Calculated properties

With r²SCAN, we obtain for the (10-10) surface of Mg3Y3IrZn2 (P-62m) (12.3 Å film) a surface energy per unit area of 1.1 J/m^2.

With LDA, we obtain for the CaNi4Sb2 (100) surface (No. 136) (3.8 Å thin film) (remark: doubtful: it includes the strain energy of another functional's geometry) a surface energy per unit area of 1.5 J/m^2.

With HSEsol, we obtain for a (001) film of RuIr3Co (about 10 Å thick (on the ordered crystal's own axes), with Ni for the outermost Ir) a theoretical bandgap energy of 0.0 eV.

With HSE06, we obtain for a neutral vacant gallium site (Va_{Ga}) (site 2 of 3) in MgLa2Au3Ga4 (No. 115) (supercell of 30 atoms) a DOS within ~0.4 eV of EF of 0.440 states/eV per atom.

With PBEsol+SOC, we obtain for BaIrSbO6 (P312) (remark: doubtful: the gap is so narrow that the bands may be crossed or inverted) a theoretical bandgap energy of 0.1 eV.

Calculations on Sc4SiSe3 (No. 139) with BEEF-vdW yield a DOS within ~0.2 eV of EF of 0.430 states/eV per atom.

With PBEsol, we obtain for YGaN2 (No. 156) a volume per atom of 15 Å3/atom.

Calculations on the (11-20) surface of MnHgTe2 (R-3m) (7.6 Å film) with HSE06 (remark: doubtful) yield a WF of 4.7 eV.

Calculations on an indium substitutional on lead (In_{Pb}) in Sr4HgPb2 (No. 166) (on 1 of 8 sublattice sites) with r²SCAN (remark: doubtful) yield a M_tot per cell of 0.997 Bohr magnetons.

Calculations on a neutral vacant gold site (Va_{Au}) in NaAuO2 (No. 11) (supercell of 32 atoms) with PBEsol yield a theoretical max. energy gap near EF of 0.891 eV and a theoretical occupied-unoccupied gap of 0.000 eV.

Calculations on a neutral Pt-on-Yb antisite in YbPtSb (F-43m) (24-atom cell) with r²SCAN (remark: doubtful) yield a DOS within ~0.4 eV of EF of 4.998 states/eV per atom.

With HISS+SOC, we obtain for Ag3I2ClBr6 (No. 12) a theoretical bandgap energy of 1.7 eV.

Calculations on a freestanding sheet of ZrTi2Sn2S10 (No. 12) (1-layer slab) with rVV10 yield a theoretical lowest direct bandgap of 0.985 eV.

Calculations on an arsenic substitutional on phosphorus (As_{P}) in Cu2PS4 (No. 121) (on 1 of 8 sublattice sites) with r2SCAN+D3(BJ)+SOC (remark: doubtful: it includes the strain energy of another functional's geometry) yield a substitution energy of 1.0 eV.

With PBEsol, we obtain for the (110) surface of InCu3O2 (Cmce) (4.6 Å film) an IP of 4.5 eV.

Calculations on Nb4V2C3 (No. 157) with PBEsol yield a DOS within ~0.2 eV of EF of 0.565 states/eV per atom.